- LuFe4Al8 [I4/mmm]: PBEsol+DMFT at 600 K with a fixed double counting, paramagnetic paramagnet's gap by DMFT 0.0 eV, mass enhancement by DMFT 2.6, electronic heat capacity coefficient γ by DMFT, per formula unit 135.9 mJ/(mol K²), largest instantaneous local moment along one axis by DMFT 1.92 μB, paramagnet's largest lasting local moment along one axis by DMFT 1.0 μB
- orthorhombic lead(II) oxide [Pnma, No. 62]: r2SCAN+rVV10 formation energy -1.24 eV/atom; vs observed: PbO (litharge, P4/nmm): formation enthalpy -219 kJ/mol, or -1.13 eV/atom (298 K)
- tetragonal LiHCl₂ [P4̄2₁m, No. 113]: r2SCAN+rVV10 net magnetic moment 0.00 μB/atom
- orthorhombic Ba₂Co₂O₅ [Ima2, No. 46]: r2SCAN+U volume 14.9 Å³/atom
- ZrBr2 [R3m]: r2SCAN+rVV10 volume 24.9 Å³/atom
- tetragonal Li₂CoS₂ [P4₂/nmc, No. 137]: r2SCAN+rVV10 largest atomic moment 2.32 μB, magnetisation 0.00 T, lead of parallel spins over the best other order -73 meV per magnetic atom
- hexagonal barium bromoiodide [P6̄2m, No. 189]: r2SCAN+rVV10 formation energy -2.36 eV/atom
- tetragonal Sc₄Rh₇Si₆ [I4/mmm, No. 139]: r2SCAN meta-GGA net magnetic moment 0.00 μB/atom
- hexagonal HfRuP: r2SCAN meta-GGA formation energy -1.14 eV/atom
- orthorhombic LiHgVO₄ [I2₁2₁2₁, No. 24]: r2SCAN meta-GGA net magnetic moment 0.00 μB/atom
- Cr2O3(AsO4) [P-1]: r2SCAN+U net magnetic moment 0.00 μB/atom
- tetragonal KAu₂GeTe₄ [I4̄2m, No. 121]: r2SCAN meta-GGA net magnetic moment 0.00 μB/atom
- hexagonal EuB₂O₃F₂ [P6₃cm, No. 185]: r2SCAN+U, with Eu²⁺ and U = 5 eV position of the lowest empty 4f level by r2SCAN+U 13.6 eV, position of the highest filled 4f level by r2SCAN+U 2.7 eV
- triclinic CoNi₃Al₃Si [P1, No. 1]: r2SCAN meta-GGA net magnetic moment 0.00 μB/atom
- orthorhombic barium titanate [C222₁, No. 20]: HSE06 hybrid DFT computed band gap 3.58 eV; vs observed: BaTiO3 (tetragonal, P4mm): band gap 3.3 eV
- tetragonal lithium lanthanum orthosilicate [I4̄, No. 82]: r2SCAN meta-GGA formation energy -3.19 eV/atom
- tetragonal gallium phosphate [I4̄, No. 82]: r2SCAN meta-GGA bulk modulus 26 GPa
- cubic K2SnBr6 [Fm-3m]: vdW-DF3-opt2 net magnetic moment 0.00 μB/atom
- 4Hb-TaSe2 [P63/mmc]: DFT (PBE) computed band gap 0.00 eV; vs observed: TaSe2 (2H, P63/mmc): band gap 0 eV (a metal, no gap)
- hexagonal CsGeF₅ [P6₃/m, No. 176]: DFT (PBE) computed band gap 5.63 eV
- Co6Fe3Ge3O16 [Cm]: r2SCAN+U (remark: the magnetic order is undecided) net magnetic moment 0.93 μB/atom
- EuSO4 [I-4]: r2SCAN+rVV10 formation energy -2.33 eV/atom
- tetragonal Ra₂YPaO₆ [I4/m, No. 87]: r2SCAN meta-GGA computed least direct gap 3.91 eV
- trigonal Mg₃Fe₂O₄(OH)₄ [P3̄m1, No. 164]: r2SCAN+rVV10 computed least direct gap 1.64 eV
- cubic TiMn [Pm3̄m, No. 221], double counting: fixed, kelvin: 600: PBEsol+DMFT at 600 K with a fixed double counting magnetic ions' share of the states at the poorer edge of the gap by DMFT, taken as 0 if there is no gap or a wide band sets it 0.0 %
- monoclinic KNiO₂ [C2/c, No. 15]: r2SCAN meta-GGA density 3.03 g/cm³, cohesive energy 4.12 eV/atom
- Tl2MgHgF6 [Fm-3m]: r2SCAN meta-GGA volume 15.7 Å³/atom
- Mg2Pd4AlSb [P4/mmm]: r2SCAN meta-GGA density 8.10 g/cm³, energy above competing phases 31 meV/atom, cohesive energy 3.95 eV/atom, states at Fermi level 0.36 per eV per atom
- FeSi-type RuGe: r2SCAN meta-GGA formation energy -0.26 eV/atom
- rhombohedral NiPtO₃ [R3̄, No. 148]: DFT (PBE) density 9.30 g/cm³, energy above competing phases 82 meV/atom, cohesive energy 4.48 eV/atom
- orthorhombic LiNiOsO₄ [Imma, No. 74]: r2SCAN+U density 6.97 g/cm³, energy above competing phases 59 meV/atom, states at Fermi level 0.12 per eV per atom
- Na2TcCl6 [R-3]: r2SCAN+rVV10 computed least direct gap 2.14 eV